Simulation summary

formula, space group, system, theory, remark, result, measured
HgCu₃Au₄, I4/mmm, -, GGA-PBEsol, -, lowest optical phonon frequency at Γ (imaginary shown as negative) 59.66 cm-1, -
Co₂Ni₃Mo, P-6m2, -, LDA, doubtful, "MAE (positive for easy axis) 0.070 meV per atom; MCA energy density (+ easy axis, − easy plane) 0.981 MJ/m³", -
HgCd₂PbSe₄, Ama2, -, HSE06, -, theoretical band gap 1.2 eV, -
In₉Ir₂Ca, P6/mmm, -, MACE-MPA-0 (machine-learned potential), -, ΔE_f -0.2 eV per atom, -
Al₇P₆Sb, Cm, -, GGA-PBEsol, -, m_h* (harmonic average over directions) 0.345 m_0, -
argon, Fm-3m, P = 4.5 GPa, optB86b-vdW, -, theoretical minimum direct band gap 9.291 eV, "Ar (fcc, Fm-3m) at ambient pressure: band gap 14.2 eV"
silica, P6₃22, "uniaxial [1-100] strain of -3%, laterally clamped", HSE06+BSE, -, binding energy of the first direct exciton 1.351 eV; refractive index n at 589 nm with electron-hole interaction 1.524, "unstrained SiO2 (amorphous, fused quartz): refractive index 1.46 (visible); unstrained SiO2 (α-quartz, P3121): exciton binding energy 0.6 eV (single crystal, approximate, absorption edge minus first exciton peak)"
ZrSr₂O₂Te₂, I4/mmm, -, mBJ, -, theoretical minimum direct band gap 1.372 eV, -